When the (211) surface of Bi$_{4}$Au$_{2}$Rb (P4$_{2}$/mnm, No. 136) is calculated with r2SCAN+rVV10 (remark: perhaps lowered by a distortion), the surface energy is 0.48 J/m2.

We ran r2SCAN+rVV10 on the (111) surface of alpha-BaZn2As2 (Pnma) and found that its surface energy is 0.84 J/m2.

We ran r2SCAN+rVV10 on the (0001) surface of AlGaO$_{3}$ (R32, No. 155) and found that its surface energy is 1.76 J/m2.

When the (010) surface of CaSr$_{3}$S$_{4}$ (Cmmm, No. 65) is calculated with r2SCAN+rVV10, the surface energy is 0.58 J/m2.

We ran r²SCAN on the (11$\bar{2}$0) surface of ZnZr$_{6}$Te$_{2}$ (P$\bar{6}$2m, No. 189) and found that its surface energy is 1.46 J/m2.

We ran r²SCAN on the (010) surface of Ti$_{3}$HfO$_{8}$ (P2/c, No. 13) and found that its surface energy is 1.16 J/m2.

We ran r²SCAN on the (010) surface of Ta$_{12}$YGd$_{3}$O$_{36}$ (Cm, No. 8) and found that its surface energy is 1.22 J/m2.

When the (111) surface of B2 YSb is calculated with r2SCAN+rVV10 (remark: perhaps lowered by a distortion), the surface energy is 0.67 J/m2.

We ran r2SCAN+rVV10 on the (001) surface of BiSnPd$_{2}$ (Pmmn, No. 59) and found that its surface energy is 0.91 J/m2.

We ran r²SCAN on the (221) surface of BeCoTa$_{4}$ (P4/mcc, No. 124) (spin polarization neglected) and found that its surface energy is 2.99 J/m2.

When the (112) surface of CuYSb$_{2}$ (P4/nmm, No. 129) is calculated with r²SCAN, the surface energy is 0.77 J/m2.

When the (123) surface of AlAu$_{2}$BO$_{4}$ (I$\bar{4}$, No. 82) is calculated with r²SCAN, the surface energy is 0.21 J/m2.

When the (101) surface of Ti$_{3}$GeO$_{8}$ (C222, No. 21) is calculated with r²SCAN, the surface energy is 0.79 J/m2.

We ran r2SCAN+rVV10 on the (0001) surface of PbLa2Br2 (P-3m1) and found that its surface energy is 0.12 J/m2.

When the (10$\bar{1}$7) surface of ZrKS$_{2}$ (R$\bar{3}$m, No. 166) is calculated with r²SCAN, the surface energy is 0.45 J/m2.

We ran r²SCAN on the (010) surface of Hf$_{4}$Ca$_{4}$O$_{11}$ (Pm, No. 6) and found that its surface energy is 1.15 J/m2.

When the (112) surface of In2SbAs (P-4m2) is calculated with r2SCAN+rVV10, the surface energy is 0.58 J/m2.

We ran r2SCAN+rVV10 on the (0001) surface of SnInSe$_{3}$ (P$\bar{3}$1m, No. 162) and found that its surface energy is 0.13 J/m2.

We ran r²SCAN on the (121) surface of TaYBa$_{2}$O$_{6}$ (I4/m, No. 87) and found that its surface energy is 1.37 J/m2.

We ran r2SCAN+rVV10 on the (010) surface of Si$_{4}$TeS (P2/c, No. 13) and found that its surface energy is 0.19 J/m2.

We ran PBEsol on the (10$\bar{1}$) surface of Ni$_{7}$CoSi$_{8}$ (P$\bar{1}$, No. 2) (spin polarization neglected) and found that its surface energy is 2.15 J/m2.

We ran r2SCAN+rVV10 on the (110) surface of MgCu$_{2}$SiTe$_{3}$S (Cm, No. 8) and found that its surface energy is 0.53 J/m2.

When the (111) surface of ZrLiGe (P4/nmm, No. 129) is calculated with r²SCAN, the surface energy is 1.15 J/m2.

We ran r²SCAN on the (111) surface of AlAuV$_{6}$ (Pm$\bar{3}$, No. 200) and found that its surface energy is 2.38 J/m2.

When the (0001) surface of SrCu2Ga (R-3m) is calculated with PBEsol, the surface energy is 0.84 J/m2.

When the (02$\bar{2}$1) surface of SbN$_{9}$ (R$\bar{3}$, No. 148) is calculated with r2SCAN+rVV10, the surface energy is 0.21 J/m2.

When the (105) surface of BiIn4Te3 (I4/mmm) is calculated with r2SCAN+rVV10, the surface energy is 0.51 J/m2.

We ran r²SCAN on the (101) surface of Ga$_{2}$Sr$_{2}$O$_{5}$ (Pbca, No. 61) and found that its surface energy is 1.12 J/m2.

We ran r²SCAN on the (114) surface of Cu$_{2}$AgSbTe$_{4}$ (I$\bar{4}$2m, No. 121) and found that its surface energy is 0.33 J/m2.

When the (110) surface of HfAu2 (I4/mmm) is calculated with r²SCAN, the surface energy is 1.20 J/m2.

When the (001) surface of FeMn$_{2}$GeN (P4/mmm, No. 123) is calculated with r²SCAN (remark: perhaps lowered by a distortion), the surface energy is 1.32 J/m2.

When the (121) surface of GaCu$_{2}$BSe$_{4}$ (I$\bar{4}$, No. 82) is calculated with r²SCAN (remark: may be polar), the surface energy is 0.56 J/m2.